DFT results

Task: estimate the DFT (LDA) result for tetragonal PtCoAl₄ (I422).
Answer: calculated energy gap 0.00 eV

Task: estimate the HSE06@PBE result for WSTe (R3m).
Answer: calculated energy gap 0.87 eV